Computed values

At the HSE06 hybrid DFT level, BaAl4As2O12 (I4/m) shows a computed least direct gap of 5.92 eV and a computed band gap with spin-orbit coupling of 5.92 eV.
At the HSE06 hybrid DFT level, Rb2CoNp3O12 (R-3m) shows a computed least direct gap of 2.74 eV.
At the HSE06 hybrid DFT level, CsSrYBr6 (P-31c) shows a computed least direct gap of 5.93 eV and a computed band gap with spin-orbit coupling of 5.81 eV.
According to r²SCAN+rVV10, C2H2AgClN2S2 (P2_12_12_1) has a computed least direct gap of 2.87 eV.
At the HSE06 hybrid DFT level, Cs2CaPaS4 (P2/m) shows a computed least direct gap of 1.85 eV.
At the HSE06 hybrid DFT level, Zr2FePdSb2 (I-42d) shows a computed least direct gap of 1.44 eV, a computed band gap with spin-orbit coupling of 1.11 eV and a computed least direct gap with spin-orbit coupling of 1.44 eV.
At the HSE06 hybrid DFT level, AgGaCr2O8 (P-3) shows a computed least direct gap of 3.16 eV and a computed band gap with spin-orbit coupling of 3.04 eV.
According to HSE06 hybrid DFT, olivine-type Li2ZnBr4 has a computed least direct gap of 5.15 eV, a computed band gap with spin-orbit coupling of 4.98 eV and a computed least direct gap with spin-orbit coupling of 4.98 eV.
At the HSE06 hybrid DFT level, InCrI6 (C2) shows a computed least direct gap of 2.14 eV and a computed band gap with spin-orbit coupling of 1.84 eV.
At the HSE06 hybrid DFT level, C8H10N2O3 (Cc) shows a computed least direct gap of 3.60 eV and a computed band gap with spin-orbit coupling of 3.60 eV.
According to HSE06 hybrid DFT, FrCrP2S7 (C2) has a computed least direct gap of 3.16 eV and a computed band gap with spin-orbit coupling of 3.10 eV.
At the HSE06 hybrid DFT level, Tl3Bi2SbTe6 (C2/m) shows a computed least direct gap of 0.51 eV, a computed band gap with spin-orbit coupling of 0.14 eV and a computed least direct gap with spin-orbit coupling of 0.24 eV.
According to HSE06 hybrid DFT, NaEuAsS4 (Ama2) has a computed least direct gap of 1.38 eV.
According to HSE06 hybrid DFT, Sr3DyRhO6 (R-3c) (remark: 4f levels left out) has a computed least direct gap of 4.14 eV.
At the r2SCAN meta-GGA level, NaCuHg2F8 (Cmmm) shows a computed least direct gap of 1.26 eV and a computed band gap with spin-orbit coupling of 1.12 eV.
At the r²SCAN+rVV10 level, KCaInTe3 (Cmcm) shows a computed least direct gap of 1.24 eV and a computed band gap with spin-orbit coupling of 1.06 eV.
According to r2SCAN meta-GGA, Li2H2Te (Immm) has a computed least direct gap of 3.97 eV and a computed band gap with spin-orbit coupling of 3.33 eV.
According to HSE06 hybrid DFT, Th2N3H (P3m1) has a computed least direct gap of 2.52 eV, a computed band gap with spin-orbit coupling of 2.39 eV and a computed least direct gap with spin-orbit coupling of 2.39 eV.
According to HSE06 hybrid DFT, CsPuSiS4 (P-1) has a computed least direct gap of 2.92 eV.
According to HSE06 hybrid DFT, RbInBr6 (P1) has a computed least direct gap of 3.24 eV and a computed band gap with spin-orbit coupling of 3.11 eV.
According to HSE06 hybrid DFT, SbBO3 (Cc) has a computed least direct gap of 4.96 eV, a computed band gap with spin-orbit coupling of 4.66 eV and a computed least direct gap with spin-orbit coupling of 4.85 eV.
At the HSE06 hybrid DFT level, RbHgFe2Cl8 (C2/m) shows a computed least direct gap of 1.39 eV and a computed band gap with spin-orbit coupling of 0.89 eV.
According to r²SCAN+rVV10, KNaSc2Cl8 (P2/m) has a computed least direct gap of 3.59 eV.
According to HSE06 hybrid DFT, K2NpSnSe4 (P2/m) has a computed least direct gap of 1.10 eV.
At the HSE06 hybrid DFT level, Fr2(O2)F6 (P1) shows a computed least direct gap of 2.90 eV, a computed band gap with spin-orbit coupling of 2.89 eV and a computed least direct gap with spin-orbit coupling of 2.89 eV.
According to HSE06 hybrid DFT, Cu2(OH)3Cl (Pnma) has a computed least direct gap of 3.79 eV.
At the r²SCAN+rVV10 level, BaAg2OsBr8 (P-1) shows a computed least direct gap of 0.39 eV and a computed band gap with spin-orbit coupling of 0.34 eV.
According to HSE06 hybrid DFT, Sr3(AsO4)2 (P21/c) has a computed least direct gap of 5.76 eV and a computed band gap with spin-orbit coupling of 5.74 eV.
According to GW (G₀W₀@r²SCAN), Li4NH (I4_1/a) has a computed least direct gap of 3.90 eV, a quasiparticle weight at valence top of 0.71 and a quasiparticle weight at conduction bottom of 0.80.
According to HSE06 hybrid DFT, Cs2Pt(CN)4 (Imma) has a computed least direct gap of 3.99 eV, a computed band gap with spin-orbit coupling of 3.75 eV and a computed least direct gap with spin-orbit coupling of 3.75 eV.
At the HSE06 hybrid DFT level, RaYb2F8 (C2/m) shows a computed least direct gap of 6.42 eV.
According to HSE06 hybrid DFT, Tl2ZnNiF6 (P4/mmm) has a computed least direct gap of 4.70 eV and a computed band gap with spin-orbit coupling of 4.44 eV.